Computed values

MgRuB4 (space group Cmmm) by DFT (r2SCAN) -> maximum phonon frequency ω_max at the Gamma point (no NAC) 1024 1/cm, frequency of the lowest-lying optical mode 178 1/cm, root mean square phonon frequency ω_rms 545 1/cm
LaOF (space group F-43m) by DFT (r2SCAN) -> maximum phonon frequency ω_max at the Gamma point (no NAC) 358 1/cm, scattering efficiency S of the strongest band at Raman shifts from 120 to 400 cm⁻¹ 220.0 10⁻⁹ per cm and steradian, total Raman scattering efficiency in the 120–400 cm⁻¹ range (excluding LO modes) 402.0 10⁻⁹ per cm and steradian, area of the most intense Raman band in the 120–400 cm⁻¹ range as a percentage of the full-spectrum area 55 %
CsPdH (space group Cmcm) by DFT (r2SCAN) -> maximum phonon frequency ω_max at the Gamma point (no NAC) 1475 1/cm, ν (strongest IR line) 1267 1/cm, strength of the most intense infrared absorption line normalised to the summed strength of all lines 52 %, integrated intensity of the strongest infrared band 113 km/mol per formula unit, volume-normalised total infrared band strength 2.73 km/mol per Å³
matlockite-type BaBrF (space group P4/nmm) by DFT (r2SCAN) -> maximum phonon frequency ω_max at the Gamma point (no NAC) 264 1/cm, frequency of the most intense Raman mode in the 120–400 cm⁻¹ range 231 1/cm, scattering efficiency S of the strongest band at Raman shifts from 120 to 400 cm⁻¹ 31.6 10⁻⁹ per cm and steradian, total Raman scattering efficiency in the 120–400 cm⁻¹ range (excluding LO modes) 58.8 10⁻⁹ per cm and steradian, area of the most intense Raman band in the 120–400 cm⁻¹ range as a percentage of the full-spectrum area 43 %
rhombohedral Nb3Ba4NaO12 (space group R3m, no. 160) by DFT (r2SCAN) -> maximum phonon frequency ω_max at the Gamma point (no NAC) 812 1/cm, frequency of the most intense Raman mode in the 120–400 cm⁻¹ range 259 1/cm, scattering efficiency S of the strongest band at Raman shifts from 120 to 400 cm⁻¹ 115.9 10⁻⁹ per cm and steradian, total Raman scattering efficiency in the 120–400 cm⁻¹ range (excluding LO modes) 680.5 10⁻⁹ per cm and steradian, area of the most intense Raman band in the 120–400 cm⁻¹ range as a percentage of the full-spectrum area 9 %
BiAlBr6 (space group R3) by r2SCAN+rVV10 -> maximum phonon frequency ω_max at the Gamma point (no NAC) 287 1/cm, frequency of the most intense Raman mode in the 120–400 cm⁻¹ range 166 1/cm, scattering efficiency S of the strongest band at Raman shifts from 120 to 400 cm⁻¹ 671.9 10⁻⁹ per cm and steradian, total Raman scattering efficiency in the 120–400 cm⁻¹ range (excluding LO modes) 1267.8 10⁻⁹ per cm and steradian, area of the most intense Raman band in the 120–400 cm⁻¹ range as a percentage of the full-spectrum area 43 %
SrRu2P2 (space group I4/mmm) by DFT (r2SCAN) -> maximum phonon frequency ω_max at the Gamma point (no NAC) 386 1/cm, frequency of the lowest-lying optical mode 93 1/cm, frequency of Sr vibrating in phase with its periodic images 93 1/cm
orthorhombic TcLuB4 (space group Pmma, no. 51) by DFT (r2SCAN) -> maximum phonon frequency ω_max at the Gamma point (no NAC) 909 1/cm, frequency of the lowest-lying optical mode -89 1/cm
trigonal rubidium germanium trichloride (space group P-3m1, no. 164) by r2SCAN+rVV10 -> maximum phonon frequency ω_max at the Gamma point (no NAC) 348 1/cm, frequency of the most intense Raman mode in the 120–400 cm⁻¹ range 154 1/cm, scattering efficiency S of the strongest band at Raman shifts from 120 to 400 cm⁻¹ 165.1 10⁻⁹ per cm and steradian, total Raman scattering efficiency in the 120–400 cm⁻¹ range (excluding LO modes) 446.6 10⁻⁹ per cm and steradian, area of the most intense Raman band in the 120–400 cm⁻¹ range as a percentage of the full-spectrum area 35 %
tetragonal SrCs2I2Cl2 (space group I4/mmm, no. 139) by r2SCAN+rVV10 -> maximum phonon frequency ω_max at the Gamma point (no NAC) 256 1/cm, ν (strongest IR line) 256 1/cm, strength of the most intense infrared absorption line normalised to the summed strength of all lines 48 %, integrated intensity of the strongest infrared band 297 km/mol per formula unit, volume-normalised total infrared band strength 2.06 km/mol per Å³
tetragonal RuLi4 (space group I4/mmm, no. 139) by DFT (r2SCAN) -> maximum phonon frequency ω_max at the Gamma point (no NAC) 533 1/cm, frequency of the lowest-lying optical mode -208 1/cm
CdCl2-type cadmium(II) bromide by r2SCAN+D4 -> maximum phonon frequency ω_max at the Gamma point (no NAC) 163 1/cm, frequency ω of the phonon with the highest Raman intensity 147 1/cm, differential Raman cross-section per unit volume of the most intense peak above 50 cm⁻¹ 505.1 10⁻⁹ per cm and steradian, total Raman scattering efficiency above 50 cm⁻¹ (excluding LO modes) 744.6 10⁻⁹ per cm and steradian, area of the strongest Raman peak normalized to the total area above 50 cm⁻¹ (LO phonons omitted) 68 %
triclinic lithium yttrium double molybdate (space group P-1, no. 2) by DFT (r2SCAN) -> maximum phonon frequency ω_max at the Gamma point (no NAC) 979 1/cm, frequency of the most intense Raman mode in the 120–400 cm⁻¹ range 324 1/cm, scattering efficiency S of the strongest band at Raman shifts from 120 to 400 cm⁻¹ 169.4 10⁻⁹ per cm and steradian, total Raman scattering efficiency in the 120–400 cm⁻¹ range (excluding LO modes) 645.1 10⁻⁹ per cm and steradian, area of the most intense Raman band in the 120–400 cm⁻¹ range as a percentage of the full-spectrum area 13 %
CdI2-type magnesium dichloride by r2SCAN+rVV10 -> maximum phonon frequency ω_max at the Gamma point (no NAC) 351 1/cm, frequency of the most intense Raman mode in the 120–400 cm⁻¹ range 247 1/cm, scattering efficiency S of the strongest band at Raman shifts from 120 to 400 cm⁻¹ 98.8 10⁻⁹ per cm and steradian, total Raman scattering efficiency in the 120–400 cm⁻¹ range (excluding LO modes) 105.9 10⁻⁹ per cm and steradian, area of the most intense Raman band in the 120–400 cm⁻¹ range as a percentage of the full-spectrum area 93 %
tetragonal Rh2CsAs2 (space group I4/mmm, no. 139) by DFT (r2SCAN) -> maximum phonon frequency ω_max at the Gamma point (no NAC) 264 1/cm, frequency of the lowest-lying optical mode 61 1/cm, frequency of Cs vibrating in phase with its periodic images 58 1/cm
L-antimony(III) oxide fluoride (space group Pnma, no. 62) by r2SCAN+rVV10 -> maximum phonon frequency ω_max at the Gamma point (no NAC) 619 1/cm, frequency of the most intense Raman mode in the 120–400 cm⁻¹ range 246 1/cm, scattering efficiency S of the strongest band at Raman shifts from 120 to 400 cm⁻¹ 317.8 10⁻⁹ per cm and steradian, total Raman scattering efficiency in the 120–400 cm⁻¹ range (excluding LO modes) 577.8 10⁻⁹ per cm and steradian, area of the most intense Raman band in the 120–400 cm⁻¹ range as a percentage of the full-spectrum area 27 %